[PBEsol+U] V2WO8 (P1, no. 1), P1 site ordering, fraction of unlike pairs = 30% (remark: doubtful: it includes the strain energy of another functional's geometry): energy per atom referenced to the Cm-ordered phase with 20% unlike pairs = 26.96 meV/atom